First-principles data

- [FeCl3(OH)]2- in aqueous media, tetrahedral, quintet: B3LYP-D4/C-PCM with no outer waters shortest bond length from Fe to Cl 2.362 Å, longest bond length from Fe to Cl 2.409 Å, bond length from Fe to hydroxide 1.943 Å